Calculations on ZnCdO2 (P3m1) (ε_[0001] = -3%, uniaxial) with WC yield a lowest q = 0 optical phonon frequency ν_opt (minus sign if imaginary) of 26.53 1/cm.
With HSE06, we obtain for a two-dimensional structure of CdGeI4 a CBM depth below vacuum of 3.48 eV.
With PBEsol, we obtain for a two-dimensional structure of TiSe2 a work function Φ of 5.34 eV.
With PBEsol, we obtain for SnCsI2Br perovskite (P4/mmm) (ε_[100] = -2%, uniaxial) a theoretical band gap of 0.00 eV. When unstrained SnCsI2Br (phase not stated) is measured, the optical gap is 1.37 eV (Tauc plot).
Calculations on CaZn2N2 (P-3m1) (on the lattice of SrZn2N2) with PET-OMAD-S (machine-learned potential) (remark: without LO-TO splitting) yield a highest Γ-point phonon frequency of 387 1/cm.
With optB86b-vdW, we obtain for Ni3In2Sb2 (Cm) (+3% biaxial strain in the (010) plane) a theoretical band gap of 0.00 eV.
Calculations on Zintl phase TlNa with PBE+D4 yield a theoretical band gap of 0.00 eV.
With PBE, we obtain for TaTi (P-6m2) a density of states within about 0.2 eV of the Fermi energy of 1.436 states/eV per atom and an average vF of 3.296 10⁵ m/s.
With AM05, we obtain for NaTiNBr (R3m) (+3% biaxial strain in the (0001) plane, other dimensions held) (remark: doubtful) a density of states within about 0.2 eV of the Fermi energy of 0.374 states/eV per atom and a spin polarization around the Fermi energy of 89.39 %.
With PET-OMat-S (machine-learned potential), we obtain for SiGe (Cm) (ε_[100] = +3%, uniaxial) a total energy per atom referenced to zero strain of 9.021 meV per atom and a uniaxial tensile stress (negative in compression) of 4.015 GPa.
With PBEsol, we obtain for Re2BiCsO8 (P-3m1) (under biaxial strain of +1.5% in the (0001) plane) a density of states within about 0.4 eV of the Fermi energy of 0.488 states/eV per atom, a total energy per atom referenced to zero strain of 1.256 meV per atom and an average of the two in-plane principal stresses (tension taken as positive) of 0.694 GPa.
With PET-OMAD-S (machine-learned potential), we obtain for Pt3Ru5 (Pmm2) an E_f of 0.06 eV/atom.
Calculations on Cd5S3Se2 (R3m) with PET-MAD-S 1.6 (machine-learned potential) yield an atomic volume of 26.7 Å3/atom.
Calculations on InAlLaN3 (P3m1) with PBE0@PBE yield a theoretical band gap of 2.32 eV.
With LDA, we obtain for AlB4N5 (Fmm2) a conduction-band effective mass of 0.76 mₑ.
Calculations on Al2GaBAs4 (P-42m) (+2.4% biaxial strain in the (001) plane) with r2SCAN+rVV10 yield a conduction-band effective mass of 0.21 mₑ.
With PBE, we obtain for CoBaS2 (P4/nmm) a magnetization M of 0.04 Bohr magnetons per atom.
With MACE-MPA-0 (machine-learned potential), we obtain for Ga2Fe3Cr3C2 (P-4m2) a Voigt–Reuss–Hill shear modulus of 85.46 GPa, a Young's modulus (Voigt–Reuss–Hill average) of 218.2 GPa, a c11 of 311.4 GPa, a c12 of 102.0 GPa, a c13 of 82.72 GPa and a c33 of 306.4 GPa.
With PBE, we obtain for GeSiO4 (Cmmm) (ε_[010] = +2%, uniaxial) a theoretical minimum direct band gap of 2.521 eV.
With PBE, we obtain for LiHNb2O6 (R3) (remark: doubtful) a conduction-band effective mass of 1.78 mₑ.
Calculations on Ga4Cl7 (R-3m) with PET-OMat-S (machine-learned potential) yield an atomic volume of 29.4 Å3/atom.
Calculations on ZnCdSSe (P3m1) with PBE yield a directionally averaged hole effective mass (harmonic mean) of 0.340 mₑ.
With LDA, we obtain for a two-dimensional structure of W2SSe3 an E_f of -0.66 eV/atom.
Calculations on Ni5Pd6Mn (P4/mmm) with vdW-DF-cx yield a magnetization M of 0.80 Bohr magnetons per atom.